* HfZr2S6, neutral Zr vacancy in a sheet, 27-atom cell: r2SCAN meta-GGA (remark: doubtful) electron affinity 5.07 eV